Computed values

Q: What does HSE give for Mg substituting for Ti in TiAl2 [I41/amd] (25% Mg)?
A: The DOS within ~0.4 eV of EF is 0.309 states/eV per atom.

Q: What does GGA-PBEsol give for ZrIrRhIn [#119]?
A: The DOS within ~0.4 eV of EF is 0.304 states/eV per atom.

Q: What does r²SCAN give for a neutral Sr self-interstitial in SrRh6SbAs3 [#187] (33 atoms per supercell)?
A: The DOS within ~0.4 eV of EF is 0.455 states/eV per atom.

Task: estimate the HSE result for La5SiTe4 [I4/m].
Answer: DOS within ~0.4 eV of EF 0.443 states/eV per atom

Q: What does r²SCAN give for a neutral C interstitial defect in AuAl7 [#225] (64 atoms per supercell)?
A: The DOS within ~0.4 eV of EF is 0.334 states/eV per atom.

Task: estimate the r²SCAN result for a neutral Al monovacancy in ordered Mg3Ga0.5Al0.5 [#123] (64 atoms per supercell).
Answer: DOS within ~0.4 eV of EF 0.360 states/eV per atom

Q: What does HSE give for Ti-site Cd in C15 TiCo2 [#227] (sublattice concentration 1/8)?
A: The DOS within ~0.4 eV of EF is 0.815 states/eV per atom.

Q: What does r2SCAN+D3(BJ)-ATM give for Sc-site Hf in Sc2MoAl3 [#166] (sublattice concentration 1/16)?
A: The DOS within ~0.4 eV of EF is 0.661 states/eV per atom.

Task: estimate the r2SCAN+SOC result for a neutral N interstitial defect in ordered W0.875Mo0.125 [#166] (32 atoms per supercell).
Answer: DOS within ~0.4 eV of EF 0.478 states/eV per atom

Q: What does MS-PBEl give for A15 V3Al?
A: The DOS within ~0.4 eV of EF is 1.446 states/eV per atom.

Q: What does GGA-PBEsol give for Mn substituting for Co (site 1 of 2) in Fe13Co2Ni [P4/mmm] (1 in 4)?
A: The DOS within ~0.4 eV of EF is 0.979 states/eV per atom, the spin polarization around the Fermi energy is 5.54 %, the net μ_spin per cell is 67.22 μ_B and the largest atomic spin magnetic moment is 2.476 μ_B.

Task: estimate the r2SCAN+D3(BJ) result for Zr-site Hf in Mg3Zr2 [#166] (sublattice concentration 1/14).
Answer: DOS within ~0.4 eV of EF 0.692 states/eV per atom

Task: estimate the r²SCAN result for As substituting for Si (next to 6 Co, 1 Fe and 6 Si) in FeCo3Si4 [R3] (1 in 16).
Answer: DOS within ~0.4 eV of EF 0.395 states/eV per atom, spin polarization around the Fermi energy -27.92 %, net μ_spin per cell 4.163 μ_B and largest atomic spin magnetic moment 1.021 μ_B

Task: estimate the r2SCAN+SOC result for a neutral Ca vacancy (14-fold site) in Ca2PdAu3In2 [P3m1] (32-atom cell).
Answer: DOS within ~0.4 eV of EF 0.419 states/eV per atom

Task: estimate the r²SCAN result for C15 GdNi2.
Answer: DOS within ~0.4 eV of EF 0.615 states/eV per atom, spin polarization around the Fermi energy 23.35 % and largest atomic spin magnetic moment 7.204 μ_B

Q: What does AM05 give for Si-site Sn (3-fold site) in La2CuSi2 [#12] (sublattice concentration 1/12)?
A: The DOS within ~0.4 eV of EF is 0.646 states/eV per atom.